- alpha-Al2O3 (R-3c), substitutional Si on the Al site next to substitutional Si on the Al site, charge -1, spin 1/2, about C3 symmetry, nucleus: O with 1 Si at 1.79 Å and 3 Al at 1.85 to 2.03 Å, 1.79 Å from the atom with the most spin, mean of 3 alike: r²SCAN on HSE06 geometries (remark: this charge is never the stable one) ¹⁷O quadrupole coupling constant 1.88 MHz, local spin population from Voronoi analysis 0.069 electrons